Calculated properties

formula	symmetry	case	theory	remark	mean atomic volume [Å³/atom]
Sn$_3$CdO$_4$	Amm2	-	r2SCAN+rVV10	-	16.8
NaZrAsO5	C2/c	-	DFT-PBEsol	-	13.6
BaMg$_2$Cu$_2$	I4/mmm	uniaxial strain ε = +0.75% along [001]	DFT-PBEsol	-	22.8
LaCu$_2$SiAs	I4mm	-	DFT-r2SCAN	-	17.7
AlAsSiSe	P3m1	-	HSE06+D3	-	24.3
Hf$_2$Mn$_3$Ir	R$\bar{3}$m	under biaxial strain of -1% in the (11$\bar{2}$0) plane	DFT-HSE06	not the ground state	16.6
BaLiN	I4mm	-	DFT-HSE06	-	19.2
LiInTe2	P3m1	-	PET-OMat-S (machine-learned potential)	-	30.7